[DFT-r2SCAN] AgGa2Al3 [C2/m]: volume per atom = 16.5 Å3/atom
[HSE12] shandite-type Tl₂Pd₃S₂, tin at the thallium position (8-fold site), 1 in 8: electronic density of states near the Fermi level (within about 0.4 eV) = 0.340 states/eV per atom
[r2SCAN+rVV10] TaLaBa₂O₆ [R3̄, #148], calcium at the lanthanum position, 1 in 4: total magnetic moment per cell = 1 μ_B, largest atomic spin magnetic moment = 0.094 μ_B
[SCAN+rVV10] ordered Al₀.₅Ga₀.₅Se [Cm, #8] (remark: doubtful: the cell isn't fully relaxed): effective mass of electrons = 0.44 m₀
[DFT-r2SCAN] Ni₃Co₃W₂ (101̄0) surface [R32, #155], 3.9 Å film: net magnetic moment μ = 0.54 μB/atom
[DFT-PBEsol] HfZrPd4In2 [P-6m2]: softest optical mode frequency at q = 0 (negative if unstable) = 58.01 cm-1
[SG4] Cu₂Pd₃ [P4/mmm, #123] (remark: doubtful: it includes the strain energy of another functional's geometry): ΔHf = -0.07 eV/atom
[DFT-HSE06] ScAgZrSe4 [Imma], Lu substituting for Sc, 1 in 4: cell parameter a = 7.934 Å, unit-cell edge length b = 8.029 Å, unit cell dimension c = 11.28 Å, average distance from the dopant site to its 6 nearest neighbors = 2.806 Å, ΔV_atom/V_atom = 1.085 %
[r2SCAN+D3(BJ)] Cd2HgSeTe2 [P3m1], Sb substituting for Se (site 1 of 2), 1 in 6: theoretical largest energy gap near the Fermi level = 0.350 eV, theoretical energy gap between occupied and unoccupied states = 0.000 eV
[LAK] scheelite-type zirconium orthogermanate (101) surface, 13.3 Å film (remark: doubtful: it includes the strain energy of another functional's geometry): specific surface energy = 1.71 J/m^2
[DFT-r2SCAN] Sn₄Pt₃La₂Mg [C222, #21], bismuth at the tin position (site 3 of 3), 1 in 12: substitution energy E_sub = 0.22 eV
[DFT-r2SCAN] RhIr₂ (101̄0) surface [P3̄m1, #164], 9.3 Å film: ⟨dNN⟩ = 2.633 Å, slab thickness d between the centres of the outermost atoms = 8.275 Å, minimum distance between any two atoms = 2.604 Å
[mBEEF] InZnAgSe₃ [Cm, #8], thallium at the indium position, 1 in 6 (remark: doubtful: it includes the strain energy of another functional's geometry): substitution energy E_sub = 1.02 eV
[DFT-HSE06] CuHfSc (110) surface [I4mm, #107], 6.7 Å film: theoretical E_gap = 0.00 eV
[DFT-r2SCAN] CoMg₄ [C2/c, #15]: electronic density of states near the Fermi level (within about 0.2 eV) = 0.432 states/eV per atom, spin polarisation of the electronic states near the Fermi level = -17.08 %, largest atomic spin magnetic moment = 1.450 μ_B
[DFT-r2SCAN] ZrPd6Ga [P4/mmm], neutral Pd-on-Ga antisite, 32-atom cell, from the pure elements: formation energy = 2.13 eV
[DFT-HSE06] SrCaRhGa, (11-20) film, about 11 Å thick (on the ordered crystal's own axes), with Al for the outermost Ga: work function φ = 3.03 eV
[DFT-r2SCAN] cubic Sc2O3 [Ia-3], H substituting for O, 1 in 24 (remark: doubtful: the cell isn't fully relaxed): substitution energy E_sub = 6.25 eV
[DFT-HSE06] Ti [P6/mmm], Re substituting for Ti (11-fold site), 1 in 36: substitution energy E_sub = -0.37 eV
[DFT-HSE06] Zn₆CuRuCaSr [Cm, #8]: theoretical E_gap = 0.00 eV
[DFT (LDA)] Mo₃Ti (010) surface [Immm, #71], 4.4 Å film: electronic density of states near the Fermi level (within about 0.2 eV) = 1.458 states/eV per atom
[vdW-DF2] Sn₃GeO₅ [P2₁, #4], neutral tin monovacancy (site 2 of 3), 36-atom cell, from the pure elements (remark: doubtful: it includes the strain energy of another functional's geometry): formation energy = 2.87 eV
[DFT-PBEsol] In₂Ni₈P [P4/mmm, #123], antimony at the phosphorus position, 1 in 4: electronic density of states near the Fermi level (within about 0.4 eV) = 0.895 states/eV per atom
[WC] InZn₂La₄ (101̄1) surface [R3̄m, #166], 8.9 Å film: electronic density of states near the Fermi level (within about 0.2 eV) = 0.989 states/eV per atom